Computed values

Task: estimate the PBE0 result for HfO9Pb3TiZr in P3m1.
Answer: theoretical band gap 4.80 eV

Q: What does DFT-r2SCAN give for the (100) surface of IrPd2NiGe2 in P4/nmm (7.4 Å film) (remark: doubtful: it includes the strain energy of another functional's geometry)?
A: The surface energy is 1.49 J/m2.

Q: What does DFT-PBEsol give for ordered AlAs0.125P0.125Sb0.75 in Amm2?
A: The formation energy is -0.19 eV/atom.

Task: estimate the DFT (LDA) result for a 2D form of GeS2Sb2Te2 in R3m (1L).
Answer: cleavage energy 0.36 J/m2